DFT results

Be2CoSi (I4/mmm) / PBEsol / formation enthalpy -0.3 eV per atom
SnInAuTe4 (I-4) / r2SCAN+rVV10 / formation enthalpy -0.2 eV per atom
CrWP2 (P6_3/mmc) / PBEsol / formation enthalpy -0.6 eV per atom
K3NaO (Pm-3m) / r2SCAN+rVV10 / formation enthalpy -0.6 eV per atom
TlNaSe2 (I4_1/amd) / r2SCAN / formation enthalpy -0.7 eV per atom
Sn2Ru (I4/mcm) / r2SCAN / formation enthalpy -0.1 eV per atom
Hg4La3Ge (I4/mcm) / r2SCAN / formation enthalpy -0.6 eV per atom
lutetium monogermanide (LuGe) (Cmcm) / r2SCAN / formation enthalpy -0.9 eV per atom
barium tritelluride (BaTe3) (P-42_1m) / r2SCAN+rVV10 / formation enthalpy -1.1 eV per atom
GaRbBr3 (P2_1/c) / r2SCAN+rVV10 / formation enthalpy -1.4 eV per atom
CsPdTlAs2 (Pmma) / r2SCAN / formation enthalpy -0.4 eV per atom
Sn2Cu2La (P4/nmm) / r2SCAN / formation enthalpy -0.5 eV per atom